Computed values

At the DFT-HSE06 level, a vanadium substitutional on Zr in monoclinic ZrO2 shows a nearest-neighbour distance dNN of V (neighbour: O), charge -2 of 2.05 Å and an off-center distance of the V dopant, charge state -2 of 0.22 Å.
According to LAK on r2SCAN geometries, an O atom (bonded to 2 In, 1 Ga and 1 Zn; 2.73 Å from the defect) at an O vacancy holding one H (charge +1; as H on metal; the missing O was bonded to 1 In, 1 Ga and 2 Zn; nearest metals Zn at 1.7 Å, Zn at 1.9 Å, Ga at 2.2 Å, In at 2.5 Å and Zn at 3.1 Å) in a-InGaZnO4 (low density, 4.75 g/cc) (remark: such values missed their lab check; a learned potential made the glass) has a nuclear quadrupole coupling constant C_Q of ¹⁷O of -2.82 MHz.
According to DFT-r2SCAN, polar orthorhombic (Pca21) ZrO2 with La on 3.12% of the cation sites and Ta on 3.12% of the cation sites (zero pressure, single Zr30LaTaO64 SQS realization, uniform (no nucleation or domain walls) switching via Pbcm with through-plane O displacement past the cations) (remark: not checked against measurements) has a polarization switching barrier of 139.0 meV per formula unit, an E_reversed − E_initial (dopants fixed in place) of 0.3 meV per formula unit and a half of the polarisation reversal 2P_s along the c-axis of 68.4 μC/cm².
At the PBEsol (partly with r2SCAN force constants) + T-matrix and Boltzmann transport level, the point defect Sn(Ga) in GaSb ([defect] = 1×10²⁰ cm⁻³, q = +1, ignoring scattering from mobile carriers) (remark: the same calculation in r2SCAN missed its lab check on dopants that give free carriers; the defect's scattering is probably a little low; the host's gap nearly or wholly closes in this functional) shows a κph at T = 200 K of 35.3 W/(m K), a κph at T = 400 K of 17.3 W/(m K) and a κph at T = 600 K of 10.7 W/(m K).